Computed values

## B₂CDyRh₂ (I4/mmm)
r2SCAN results
interband contribution to ε$_2$ at 3 eV: 15
interband contribution to ε$_2$ at 5 eV: 6.9

## rhombohedral lithium dysprosium scandium selenide Li$_4$Dy$_3$ScSe$_8$ (R$\bar{3}$m)
r2SCAN shifted to the HSE06 gap results
n$_{⊥c}$ (λ = 589 nm): 2.77
refractive index for 589 nm light polarised parallel to the c-axis: 2.59

## cubic intermetallic HfMnFeAl (F$\bar{4}$3m)
r2SCAN results
ħω_p: 2.90 eV
v$_F$,rms: 4.13 ×10⁵ m/s
ρλ: 26.6 ×10⁻¹⁶ Ω m²
spin polarization P of the electric current: 96 %

## Tl2NpCl6 (P21/c), 237Np Mössbauer spectrum
r2SCAN results
Np Mössbauer isomer shift with respect to NpAl$_2$: -5 mm/s